Simulation summary

Cs$_{2}$Rb$_{2}$O in #55 by rev-vdW-DF2 → formation enthalpy -0.66 eV/atom
AgCuHgSiS$_{4}$ in #82 by r2SCAN → formation enthalpy -0.45 eV/atom
CaGaGe in #194 by rev-vdW-DF2 → formation enthalpy -0.58 eV/atom
CsPd$_{2}$Sb in #194 by r2SCAN+rVV10 → formation enthalpy -0.42 eV/atom
CoRu$_{7}$ in #187 by r2SCAN → formation enthalpy 0.08 eV/atom
chalcopyrite LiGaTe$_{2}$ by r2SCANh → formation enthalpy -0.78 eV/atom
Ag2InGaSe4 in I-42m by r2SCAN → formation enthalpy -0.52 eV/atom
GdZnSi in #187 by r2SCAN → formation enthalpy -0.69 eV/atom
W$_{2}$Co$_{3}$P in #194 by r2SCAN → formation enthalpy -0.16 eV/atom
TiOF in P4/mmm by r2SCAN+rVV10 → formation enthalpy -3.43 eV/atom
AgZn2InS4 in I-42m by r2SCAN+rVV10 → formation enthalpy -0.75 eV/atom
ScAgSn in #46 by r2SCAN → formation enthalpy -0.49 eV/atom